DFT-LDA predicts that sphalerite-structure GaN:Sc (25 at.% of cations) (cell and ions relaxed to zero stress, single Ga36Sc12N48 SQS cell) (remark: not checked against measurements) has an energy relative to the wurtzite phase of 56.1 meV per formula unit.
r²SCAN predicts that substitutional Al on the Ti site in antiferrodistortive TiSrO3 (net charge -1 e) has a Bader charge of O (mean over 6 atoms 1.9 Å from the defect's centre) of -1.42 e, a Bader charge of Sr (one atom 3.3 Å from the defect's centre) of 1.62 e, a Bader charge of Sr (mean over 7 atoms 3.4 Å from the defect's centre) of 1.62 e, a Bader charge of Ti (mean over 2 atoms 3.8 Å from the defect's centre) of 2.28 e and a Bader charge of O (one atom 4.4 Å from the defect's centre) of -1.32 e.
HSE06 on r2SCAN geometries gives an In atom (with a share of the trapped electrons; neighbours O at 2.18, 2.18, 2.45 and 2.53 Å; nearest metal Ga at 2.67 Å; 3.57 Å from the defect) at interstitial H (charge -1; as a hydroxyl; nearest metals Ga at 2.5 Å, Ga at 2.5 Å, Ga at 2.7 Å, Ga at 3.0 Å and Ga at 3.1 Å) in amorphous ternary oxide containing indium and gallium in a mole ratio of 1 to 5 (remark: such values missed their lab check, which had only other elements; a learned potential made the glass; metals trap two of the electrons, and in HSE06 such forms are almost never as stable as charge +1; includes a lasting rearrangement of the glass; the sign means little, as η is near 1) a quadrupole coupling C_Q of ¹¹⁵In of -324 MHz and a field-gradient asymmetry η of 0.91.
r2SCAN+rVV10 predicts that wurtzite AlN with Zn on 16.7% of the cation sites and Si on 16.7% of the cation sites ((0001) film at +2% biaxial strain, one quasi-random Al32Zn8Si8N48 cell) (remark: not checked against measurements) has a longitudinal sound speed along c at open circuit of 9.93 km/s.
RPBE on rescaled r2SCAN geometries gives a free-standing 0.68 nm thick (110) film of WSi2 (I4/mmm) (3 atomic layers, with 5.6 O atoms/nm² adsorbed in an ordered layer on the top face) (remark: not checked against measurements) an adsorption energy per O atom (against ½ O2, negative if bound, without zero-point energy) of -2.87 eV.
rev-vdW-DF2 predicts that Si3H8 adsorbed on the CH2CHCH2-precovered Si-terminated CoSi2(111) surface (6.3 CH2CHCH2/nm²) (supercell area of 1.12 nm²) (remark: the surface itself rearranges; the search may have missed a lower arrangement of the layer) has a longest Si-H bond length within the adsorbate of 1.50 Å and a Si-Si bond length within the adsorbate of 2.35 Å.
ωB97M-V//ωB97X-D3(BJ) predicts that the gas-phase dissociation ZrCl3(Me-amd) → ZrCl3 + Me-amd (Me-amd: N,N'-dimethylacetamidinato) (remark: not checked against measurements) has a bond dissociation energy at 0 K of 4.73 eV.
r²SCAN gives the substitutional-interstitial Ti-B pair (Ti on the Cu site) in cubic Cu (Fm-3m) (supercell of 108 sites, pair distance 4.09 Å, 1 shared host neighbour, B with 6 neighbouring Cu) (remark: not checked against measurements; the lone B has another site of nearly the same energy) a binding energy (positive if they attract) of -0.016 eV.
harmonic transition-state theory on optB88-vdW//rev-vdW-DF2 gives Br* + Si3H8* → HBr* + SiH3SiH2SiH2* on Si-terminated TaSi2(10-12) (remark: the same calculation in rev-vdW-DF2 missed its lab check on barriers) a log10 of the forward rate constant in s⁻¹ (200 °C, per site at unit coverages) of -1.0, a log10 of the forward rate constant in s⁻¹ (300 °C, per site at unit coverages) of 1.7, a log10 of the forward rate constant in s⁻¹ (400 °C, per site at unit coverages) of 3.6 and a log10 of the backward rate constant in s⁻¹ (300 °C, per site at unit coverages) of 7.1.
collision-limit rate theory on PW6B95-D3(BJ)//ωB97X-D3(BJ) predicts that the vapor-phase ligand metathesis of ZrF4 with BH3 giving ZrHF3 and BH2F (remark: not checked against measurements; no saddle was found, and the real rate may be far lower) has a log10 of an upper bound on the rate constant in cm³ molecule⁻¹ s⁻¹ (100 °C, high-pressure limit) of -17.4, a log10 of an upper bound on the rate constant in cm³ molecule⁻¹ s⁻¹ (200 °C, high-pressure limit) of -15.4, a log10 of an upper bound on the rate constant in cm³ molecule⁻¹ s⁻¹ (300 °C, high-pressure limit) of -14.1 and a log10 of an upper bound on the rate constant in cm³ molecule⁻¹ s⁻¹ (400 °C, high-pressure limit) of -13.2.
HSE06 (partly with r2SCAN force constants) + T-matrix and Boltzmann transport predicts that substitutional Sb on the Ge site in zinc-blende GeSi (F-43m) (ordered structure, +1 charge state, defect concentration 1×10²⁰ cm⁻³, electron-phonon scattering neglected) (remark: the same calculation in r2SCAN missed its lab check on dopants that give free carriers; the real, disordered material conducts heat much less well) has a mean phonon-defect scattering rate from the mass change alone (0.5 THz) of 0.0044 ns⁻¹, a mean phonon-defect scattering rate from the mass change alone (1 THz) of 0.083 ns⁻¹, a mean phonon-defect scattering rate from the mass change alone (1.5 THz) of 0.58 ns⁻¹, a mean phonon-defect scattering rate from the mass change alone (2 THz) of 3.5 ns⁻¹, a mean phonon-defect scattering rate from the mass change alone (3 THz) of 35 ns⁻¹ and a mean phonon-defect scattering rate from the mass change alone (4 THz) of 19 ns⁻¹.
HSE predicts that an O vacancy in a stack of monoclinic HfO2(001) between TaN(001) electrodes (8.9 Å from the electrode's outer plane at interface 2, in the monoclinic HfO2, at a site bonded to 3 Hf, 7.5×10¹³ per cm²) (remark: one site in one model; unstable Bader basins) has a number of Bader electrons that the electrode gains from the defect of 0.00.
transition-state theory on optB88-vdW//r2SCAN+rVV10 predicts that the reaction [CH3O3S]* + Ru(EtCp)2 → EtCp* + [CH3O3S]Ru(EtCp) (Ru(EtCp)2 = bis(ethylcyclopentadienyl)ruthenium) at a full inhibitor layer of methanesulfonic acid (bound by MeSO3H + NH2* → CH3SO3* + NH3; 3.4 per nm²) on a-Si3N4 with an areal density of 4.3 per nm² for NH2 and 4.3 per nm² for NH (1.16 nm² surface unit cell, gas-phase pressure of 10 Pa) (remark: not checked against measurements; from a constrained structure, not a true saddle; its edge-sharing tetrahedra may be unusually reactive; one patch of a glass that a learned potential made; the final products' energy is unknown; the slab has a lower form; with estimated vibrations) has a log10 of the net rate per site in s⁻¹, ignoring competing reactions (150 °C) of -60.1, a log10 of the net rate per site in s⁻¹, ignoring competing reactions (250 °C) of -48.9 and a log10 of the net rate per site in s⁻¹, ignoring competing reactions (350 °C) of -41.3.
HISS gives an O vacancy near the interface of monoclinic HfO2(001) on amorphous SiO2 (3.5 Å into the amorphous SiO2 from interface 2, at a site bonded to 2 Si) (remark: one site in one model; includes a wider rearrangement of the stack; the same calculation in HSE06 missed its lab check) an effective correlation energy U (charge +1) of -1.81 eV.
r2SCAN ΔSCF on HSE06 geometries gives a Ga atom (bonded to 6 O at 1.94 to 2.10 Å; 7.0 Å into the β-Ga2O3 from the interface) in a stack of SiO2 (amorphous) on Ga2O3(-201) (β phase) (remark: atoms' shifts narrowly missed their lab check; one small model of the interface) a core-level Ga 2p binding-energy shift (relative to the mean line inside the β-Ga2O3) of -0.08 eV.
RPBE//rev-vdW-DF2 gives the reaction Mo(CH3NCH2)(N(CH3)2)3* → Mo(N(CH3)2)3* + CH3NCH2* on Mo(110) (remark: this method puts whole depositions too far uphill) a reaction energy (each species adsorbed separately) of -1.66 eV.